DFT results

Q: What does transition-state theory on optB88-vdW//r2SCAN+rVV10 (no better than guessing on published processes) give for the initial uptake of bis(cyclopentadienyl)dihydridomolybdenum after the inhibitor acetylacetone (enol) (100 Pa; a full layer wherever it stays) on bare Mo(110) against amorphous Si₃N₄ having 4.3 NH₂ and 4.3 NH sites per nm² (precursor at 10 Pa) (remark: r2SCAN+rVV10 missed its lab check on sticking probabilities; first steps on ideal surfaces, not a film's selectivity; one patch of a glass that a learned potential made; the limits are for a further step that takes 1 s or no time; the slab has a lower form; this approach missed its lab check on selectivity; uptake on Mo(110) may be too high)?
A: The lower bound on log10(r_uptake on Mo(110) / r_uptake on Si₃N₄) at 150 °C is 30.5, the lower bound on log10(r_uptake on Mo(110) / r_uptake on Si₃N₄) at 250 °C is 24.7, the lower bound on log10(r_uptake on Mo(110) / r_uptake on Si₃N₄) at 350 °C is 20.8, the upper limit of log10 of the uptake rate on Mo(110) over that on Si₃N₄ at 150 °C is 32.6, the upper limit of log10 of the uptake rate on Mo(110) over that on Si₃N₄ at 250 °C is 26.4 and the upper limit of log10 of the uptake rate on Mo(110) over that on Si₃N₄ at 350 °C is 22.2.